Sn₂Pt₅ in P4/mmm, no. 123, ε_[110] = +2%, uniaxial
functional: rev-vdW-DF2
N(E) within ~0.2 eV of EF: 0.211 states/eV per atom

CsInS2 in R-3m
functional: AK13
remark: doubtful
hole conductivity effective mass (directional harmonic mean): 1.081 m₀